First-principles data

According to r²SCAN+rVV10, a free-standing ZrO2 slab (parent phase: monoclinic P21/c, orientation: (-111), cation layers: 8) (clean surface) (remark: not checked against measurements) has an average cation Bader charge in cation layer 1 from the surface (averaged over both surfaces) of 2.64 e, an average cation Bader charge in cation layer 2 from the surface (averaged over both surfaces) of 2.68 e, an average cation Bader charge in cation layer 3 from the surface (averaged over both surfaces) of 2.68 e and an average cation Bader charge in cation layer 4 from the surface (averaged over both surfaces) of 2.68 e.
At the r²SCAN+rVV10 level, a free-standing (010) film of 6 cation layers cut from monoclinic (P21/c) Hf0.5Zr0.5O2 (Hf and Zr in alternate planes, with 2 × (O added as a peroxide) on each face per 27 Å² cell) (remark: not checked against measurements) shows an average cation Bader charge in cation layer 1 from the surface (averaged over both surfaces) of 2.64 e, an average cation Bader charge in cation layer 2 from the surface (averaged over both surfaces) of 2.66 e and an average cation Bader charge in cation layer 3 from the surface (averaged over both surfaces) of 2.66 e.
According to r²SCAN+rVV10, a free-standing HfO2 slab (parent phase: monoclinic P21/c, orientation: (111), cation layers: 5) (relaxed in-plane lattice parameters, as-cut surface areas, clean surfaces) (remark: not checked against measurements) has an average cation Bader charge in cation layer 1 from the surface (averaged over both surfaces) of 2.62 e, an average cation Bader charge in cation layer 2 from the surface (averaged over both surfaces) of 2.65 e and an average cation Bader charge in cation layer 3 from the surface (averaged over both surfaces) of 2.65 e.
At the r²SCAN+rVV10 level, a free-standing (10-10) film of 6 cation layers cut from wurtzite (P63mc) ZnO (2×1 cell, with 5 H2O taken up on each face per 34 Å² cell) (remark: not checked against measurements) shows an average cation Bader charge in cation layer 1 from the surface (averaged over both surfaces) of 1.28 e, an average cation Bader charge in cation layer 2 from the surface (averaged over both surfaces) of 1.27 e and an average cation Bader charge in cation layer 3 from the surface (averaged over both surfaces) of 1.27 e.
According to r²SCAN+rVV10, anatase TiO2 (110) (bulk I41/amd, free-standing slab, 13 cation layers) (clean surface) (remark: not checked against measurements) has an average cation Bader charge in cation layer 1 from the surface (averaged over both surfaces) of 2.21 e, an average cation Bader charge in cation layer 2 from the surface (averaged over both surfaces) of 2.28 e, an average cation Bader charge in cation layer 3 from the surface (averaged over both surfaces) of 2.35 e, an average cation Bader charge in cation layer 4 from the surface (averaged over both surfaces) of 2.35 e, an average cation Bader charge in cation layer 5 from the surface (averaged over both surfaces) of 2.36 e and an average cation Bader charge in cation layer 6 from the surface (averaged over both surfaces) of 2.35 e.
At the r²SCAN+rVV10 level, a free-standing (11-20) film of 10 cation layers cut from wurtzite (P63mc) GaN (bare) (remark: not checked against measurements) shows an average cation Bader charge in cation layer 1 from the surface (averaged over both surfaces) of 1.52 e, an average cation Bader charge in cation layer 2 from the surface (averaged over both surfaces) of 1.62 e, an average cation Bader charge in cation layer 3 from the surface (averaged over both surfaces) of 1.61 e, an average cation Bader charge in cation layer 4 from the surface (averaged over both surfaces) of 1.62 e and an average cation Bader charge in cation layer 5 from the surface (averaged over both surfaces) of 1.62 e.
According to r²SCAN+rVV10, a β-Ga2O3 film (C2/m phase, (-201) orientation, free-standing, 10 cation layers) (pristine surface, indexed using lattice parameters 12.2, 3.0 and 5.8 Å) (remark: not checked against measurements) has an average cation Bader charge in cation layer 1 from the surface (averaged over both surfaces) of 1.93 e, an average cation Bader charge in cation layer 2 from the surface (averaged over both surfaces) of 1.93 e, an average cation Bader charge in cation layer 3 from the surface (averaged over both surfaces) of 1.95 e, an average cation Bader charge in cation layer 4 from the surface (averaged over both surfaces) of 1.95 e and an average cation Bader charge in cation layer 5 from the surface (averaged over both surfaces) of 1.96 e.
At the r²SCAN+rVV10 level, a free-standing rutile (P42/mnm) GeO2(110) slab with 4 cation layers ((2×1) cell, 1 NH3(ads)/36 Å² on each side) (remark: not checked against measurements) shows an average cation Bader charge in cation layer 1 from the surface (averaged over both surfaces) of 2.53 e and an average cation Bader charge in cation layer 2 from the surface (averaged over both surfaces) of 2.59 e.